{"compound": "monoclinic Li5AlTc8N16", "space_group": "C2/m", "method": "r²SCANh", "V/N [Å³ per atom]": 9.3}
{"compound": "monoclinic Fe3RhO6", "space_group": "Cm", "method": "r²SCAN+U", "V/N [Å³ per atom]": 11.2}
{"compound": "monoclinic TaNbGe2As6", "space_group": "C2/m", "method": "r²SCAN+rVV10", "formation enthalpy [eV atom⁻¹]": -0.31}
{"compound": "LTT Pr2NiO4 (100)", "method": "r²SCAN+U", "surface energy [J m-2]": 1.19}
{"compound": "trigonal YHfRuO6", "space_group": "P-31c", "method": "PBEsol", "maximum local magnetic moment [Bohr magnetons]": 1.42, "volume magnetization μ0M [T]": 0.00, "min(E_non-FM) − EFM [meV per magnetic atom]": -44}
{"compound": "CuNiF7", "space_group": "P-1", "method": "r2SCAN", "calculated Eg (direct) [eV]": 0.41}
{"compound": "tetragonal Y5N4", "space_group": "I4/mmm", "method": "r2SCAN", "V/N [Å³ per atom]": 16.4}
{"compound": "Y2CoSnO6", "space_group": "R3", "method": "r²SCAN+U+rVV10", "formation enthalpy [eV atom⁻¹]": -2.78}
{"compound": "orthorhombic Cu4Mn3FeIn8O20", "space_group": "Pmm2", "method": "r²SCAN+U", "maximum local magnetic moment [Bohr magnetons]": 3.79, "volume magnetization μ0M [T]": 0.00, "min(E_non-FM) − EFM [meV per magnetic atom]": -129}
{"compound": "tetragonal Ta2VBi", "space_group": "P4/mmm", "method": "r²SCAN+rVV10", "formation enthalpy [eV atom⁻¹]": -0.02}
{"compound": "monoclinic K2NbSe3", "space_group": "C2/m", "system": "bands: r2scan, kelvin: 600", "method": "r²SCAN+DMFT on the frontier bands at 600 K", "single-axis instantaneous local moment (frontier-band DMFT) [Bohr magnetons]": 1}
{"compound": "monoclinic CsInTe2", "space_group": "C2/c", "method": "r²SCAN+rVV10", "modulus of elasticity in shear [GPa]": 6, "elastic modulus [GPa]": 16}
{"compound": "Th2N2Se", "space_group": "P-3m1", "method": "r2SCAN", "compression modulus [GPa]": 123}
{"compound": "triclinic K14AgBiO4(PO4)4", "space_group": "P1", "method": "r2SCAN", "formation enthalpy [eV atom⁻¹]": -2.10}
{"compound": "trigonal Cu5FeAlRh5O13", "space_group": "P3m1", "method": "r²SCAN+U", "ρ_calc [g/cm³]": 6.57, "E_compound − E_competing phases [meV/atom]": 16}
{"compound": "trigonal Cs3Sb2Br9", "space_group": "P-3m1", "method": "G0W0 with the Wannier-Mott model (from r²SCAN)", "lowest direct exciton energy (G0W0+BSE) [eV]": 3.00}